Compound, Symmetry, System, Method, Remark, Specific surface energy [J/m²]
CsGaF3, #225, "(111) face, same orientation, cut at a different position", r2SCAN+rVV10, perhaps lowered by a distortion, 0.57
TaOBr3, C2/m, (001) surface, r2SCAN+rVV10, -, 0.12
Ni13Fe2O16, #12, (20-1) face, r2SCAN, -, 1.06
Li6BaCa3P2N8, #14, (102) face, r2SCAN, may be polar, 0.98
BiNbO4, Pnna, (010) surface, r2SCAN, -, 0.68
Fe2Pd2PtAl, #10, (20-1) face, r2SCAN, -, 1.66
VO2F, P2/c, (101) surface, r2SCAN+rVV10, -, 0.20
Zr4Ti2SnTcSe16, #12, (001) face, r2SCAN+rVV10, -, 0.17
HfTa2ZnC2, #194, (0001) face, r2SCAN, -, 1.93
BaPbSe2, #227, (210) face, r2SCAN, -, 0.36
BaSrI4, #10, (001) face, r2SCAN+rVV10, -, 0.07
TbCu4Cd, #216, (331) face, r2SCAN, -, 1.58